α-cristobalite SiO2(101) slab terminated by 2.4 Me3SiO and 2.4 OH groups per nm² of surface, N atom (in a molecule with no bond to the surface; bonded to H and 2 C) of intact adsorbed imidazole, adsorption density 0.61 nm⁻²; r2SCAN+rVV10 (remark: one of several forms of this termination); internuclear distance of the nitrogen-hydrogen bond 1.01 Å; length of the shortest nitrogen–carbon bond 1.35 Å; N-C bond length (max) 1.37 Å; height relative to the topmost heavy atom of the surface before adsorption -0.7 Å
bare Ge(100), with buckled dimers (p(2×2)), N atom (bonded to H and 2 C, and to Ge of the surface) of intact adsorbed HNMe2, coverage 0.78 per nm²; r2SCAN+rVV10; internuclear distance of the nitrogen-hydrogen bond 1.02 Å; internuclear distance of the nitrogen-carbon bond 1.48 Å; length of the N-Ge bond to the substrate 2.09 Å; height relative to the topmost heavy atom of the surface before adsorption 1.3 Å